We ran PBEsol on Nd2Co2Al (Immm) (at 10 GPa) and found that its atomic volume is 16.3 Å^3/atom. We ran rigid-ion Morse (force field) on ZrTiO4 (Pmmm) (+2.4% uniaxial strain along [010]) and found that its atomic volume is 11.9 Å^3/atom. When Bi2Ca4O (I4/mmm) (+4.5% (100) biaxial strain) is calculated with r2SCAN, the atomic volume is 28.4 Å^3/atom. When CaRbSbBr6 (P312) is calculated with AM05, the atomic volume is 39.7 Å^3/atom. When LuInS3 (Cmc21) is calculated with r²SCAN+D3(BJ), the atomic volume is 24.8 Å^3/atom. When Zn4HgS2Se3 (R3m) (-2.4% (10-10) biaxial strain) is calculated with SevenNet-l3i5 (machine-learned potential), the atomic volume is 23.0 Å^3/atom. We ran MACE-MPA-0 (machine-learned potential) on Ru3Zn (Imm2) and found that its atomic volume is 14.0 Å^3/atom. When RuV5Ge2 (P-4m2) (uniaxial [100] strain of -2.4%) is calculated with PBEsol, the atomic volume is 12.8 Å^3/atom.